Within r2SCAN on HSE06 geometries, Ga on Al's site next to Ga on Al's site in alpha-Al2O3 (space group R-3c) (charge +1, spin 1/2, about C1 symmetry) is found to have a net unpaired spin on all aluminum atoms combined of -0.02 electrons, a net unpaired spin on all gallium atoms combined of 0.00 electrons and a net unpaired spin on all oxygen atoms combined of 1.02 electrons. The Zn_Al–Zr_Al pair in wurtzite AlN (space group P63mc, hexagonal) (charge state -1, total spin 1/2, point group approx. Cs) was studied in PBEsol on HSE06 geometries, where its net unpaired spin on all aluminum atoms combined equals 0.19 electrons, its net unpaired spin on all nitrogen atoms combined equals 0.24 electrons, its net unpaired spin on all zinc atoms combined equals 0.02 electrons and its net unpaired spin on all zirconium atoms combined equals 0.55 electrons.